First-principles data

According to r2SCAN meta-GGA, Ag2CaZn (Pnma, orthorhombic) has an average Ca Bader charge of 1.40 e, an average Ag Bader charge of -0.65 e and an average Zn Bader charge of -0.11 e.